CdHgZn2Te4 (Amm2), Cm order with 46% unlike pairs by HSE06 => theoretical band gap 1.25 eV
PbMnZnF₆ (lead manganese zinc fluoride) (P312) by BEEF-vdW => theoretical band gap 2.35 eV